| Formula | Space group | Case | Method | Remark | Result |
|---|---|---|---|---|---|
| Cd5ZnSe5Te | P1 | S substituting for Se (site 2 of 5), 1 in 10 | LAK | - | computed width of the largest electronic gap close to E_F 1.409 eV; computed highest occupied to lowest unoccupied eigenvalue gap 1.409 eV |
| wurtz-stannite HgCu2SiSe4 | - | Zn-for-Si substitution (Zn_Si), 1 out of 4 | HSE06 | - | computed width of the largest electronic gap close to E_F 0.972 eV; computed highest occupied to lowest unoccupied eigenvalue gap 0.000 eV |
| In5Al3Sb8 | Amm2 | Se substituting for Sb (site 4 of 6), 1 in 16 | HSE06 | - | computed width of the largest electronic gap close to E_F 0.588 eV; computed highest occupied to lowest unoccupied eigenvalue gap 0.000 eV |
| Ni3Fr2S4 | Fmmm, no. 69 | neutral Ni vacancy (V_Ni) (site 1 of 2), supercell size: 36 atoms | r²SCAN | - | computed width of the largest electronic gap close to E_F 0.697 eV; computed highest occupied to lowest unoccupied eigenvalue gap 0.188 eV |
| α-tin difluoride | C2/c, no. 15 | - | RS-DDH | - | computed width of the largest electronic gap close to E_F 5.221 eV; computed highest occupied to lowest unoccupied eigenvalue gap 5.221 eV |
| BeLi2SiTe4 | I-4, no. 82 | Co-for-Li substitution (Co_Li) (site 1 of 2), 1 out of 8 | r2SCAN0 | doubtful | computed width of the largest electronic gap close to E_F 1.609 eV |
| Al2CuAsSe2 | I-4m2, no. 119 | Sb-for-Se substitution (Sb_Se), 1 out of 10 | r²SCAN | - | computed width of the largest electronic gap close to E_F 0.788 eV; computed highest occupied to lowest unoccupied eigenvalue gap 0.177 eV |
| AcCN2F | P21/m | B substituting for C, 1 in 6 | HSE06 | - | computed width of the largest electronic gap close to E_F 3.434 eV; computed highest occupied to lowest unoccupied eigenvalue gap 1.196 eV; total spin moment m_s of the cell 1 Bohr magnetons; largest atomic spin magnetic moment 0.318 Bohr magnetons |